1. gas-phase ion-pair formation e⁻ + CuH(acac) → Cu(acac)⁺ + H⁻ + e⁻, acac: acetylacetonato: ωB97M-V//ωB97X-D3(BJ) (remark: not checked against measurements) Eth (thermochemical, 0 K) 8.84 eV
2. silanol-terminated alpha-quartz SiO₂(0001) (9.7 OH nm⁻², all geminal), ordered monolayer of the aminosilane C16H37NSi (O-H* + R-SiMe2(NMe2) → O-SiMe2R* + HNMe2, R = dodecyl), 2.44 molecules per nm², 2 per cell: optB88-vdW on rev-vdW-DF2 geometries (remark: this kind of calculation missed its lab check; such changes were mostly too negative) vacuum level shift ΔE_vac on coating, excluding band bending -0.98 eV
3. HfF(OH)₂(g) dissociating to HfF(OH)(g) and OH(g): r2SCAN-D4//ωB97X-D3(BJ) (remark: not checked against measurements) bond dissociation energy at 0 K 5.66 eV
4. gas-phase ligand exchange Cu(dmap)2 + Si2H6 → CuH(dmap) + CH3N(CH3)CH2CH(CH3)OSiH2SiH3, dmap: 1-dimethylamino-2-propoxide: ωB97X-D3(BJ) new Cu–H bond length in the first product 1.52 Å, Mayer bond index for the Cu-H bond formed in the first product 0.94, Hirshfeld atomic charge of copper in product 1 0.47 e, Si–O internuclear separation for the new bond in the second-listed product 1.65 Å, Mayer's bond order for the new silicon-oxygen bond in the second-listed product 1.12, Hirshfeld atomic charge of silicon at the reaction centre in the second product 0.28 e